DFT results

Q: What does PBE+D3(BJ) give for a neutral Bi-on-Sb antisite defect (BiSb) (site 1 of 2) in ordered BiSbSe1.5Te1.5 [No. 8] (30-atom simulation cell)?
A: The mean outward NN displacement Δr around the defect is 0.050 Å and the max. displacement of host atoms is 0.073 Å.

Q: What does PBEsol give for a neutral Hg-on-Te antisite defect (HgTe) (next to 1 Cd and 3 Hg) in ordered Cd0.5Hg0.5Te [No. 160] (28-atom simulation cell)?
A: The mean outward NN displacement Δr around the defect is 0.060 Å and the max. displacement of host atoms is 0.261 Å.

Task: estimate the LDA result for the neutral Bi vacancy (VBi) in half-Heusler YPtBi (24-atom simulation cell).
Answer: mean outward NN displacement Δr around the defect 0.095 Å and max. displacement of host atoms 0.095 Å

Task: estimate the PBE+D3(BJ) result for the neutral Ga vacancy (VGa) in ordered In0.5Ga0.5S [No. 187] (32-atom simulation cell).
Answer: mean outward NN displacement Δr around the defect 0.124 Å and max. displacement of host atoms 1.103 Å

Q: What does PBE give for the neutral In vacancy (VIn) (site 4 of 4) in ordered Al0.4In0.4Ga0.2P [No. 6] (40-atom simulation cell)?
A: The mean outward NN displacement Δr around the defect is -0.091 Å and the max. displacement of host atoms is 0.324 Å.

Q: What does PBE give for the neutral Y vacancy (VY) (site 1 of 2) in ordered YTa0.5Nb0.5O4 [No. 5] (24-atom simulation cell)?
A: The mean outward NN displacement Δr around the defect is 0.167 Å and the max. displacement of host atoms is 0.266 Å.

Task: estimate the PBEsol result for the neutral B vacancy (VB) in zinc-blende BP (54-atom simulation cell).
Answer: mean outward NN displacement Δr around the defect -0.007 Å and max. displacement of host atoms 0.014 Å

Task: estimate the r²SCAN result for a neutral W vacancy in WMoN2 [P-6m2] (36-atom cell).
Answer: mean outward NN displacement Δr around the defect 0.080 Å and max. displacement of host atoms 0.141 Å

Q: What does PBE give for a neutral Ga-on-Y antisite defect (GaY) in yttrium indium gallium oxide YIn2GaO6 [No. 146] (40-atom simulation cell)?
A: The mean outward NN displacement Δr around the defect is -0.166 Å and the max. displacement of host atoms is 0.237 Å.

Q: What does PBEsol give for a neutral Cu vacancy in CuFeMn2O6 [R3] (40-atom cell)?
A: The mean outward NN displacement Δr around the defect is 0.051 Å and the max. displacement of host atoms is 0.132 Å.

Task: estimate the PBE+D3(BJ) result for the neutral S vacancy (VS) (site 3 of 3) in NbWS3Se [No. 156] (24-atom simulation cell).
Answer: mean outward NN displacement Δr around the defect 0.129 Å and max. displacement of host atoms 0.308 Å

Q: What does PBE give for a neutral Zr-on-Na antisite defect (ZrNa) (site 2 of 2) in sodium zirconium fluoride Na3ZrF8 [No. 63] (24-atom simulation cell)?
A: The mean outward NN displacement Δr around the defect is -0.280 Å and the max. displacement of host atoms is 0.982 Å.